First-principles data

Formula  Case  Method  Remark  log10 of the net turnover frequency in s⁻¹ at 250 °C, neglecting competing reactions  log10 of the net turnover frequency in s⁻¹ at 400 °C, neglecting competing reactions  log10 of the net turnover frequency in s⁻¹ at 550 °C, neglecting competing reactions
clean (110) surface of molybdenum  reaction MoO2Cl2 → MoOCl2* + O* at a full inhibitor layer of butanal (bound by butanal → C4H7O* + ½ H2; 5.9 per nm²), less one molecule per cell,, 1.54 nm² periodic slab, gas held at 10 Pa  transition-state theory on r2SCAN+rVV10  not checked against measurements; a higher saddle may lie on the way; the adsorbed precursor is ionized, so this holds only at about one per cell; the inhibitors move aside, over an unknown barrier; with estimated vibrations  4.2  4.2  4.1